Simulation summary

Q: What does r2SCAN give for Si: silicon with 2 C and 1 F added, structure 6f2fc0?
A: The E − E_initial is -4.14 eV.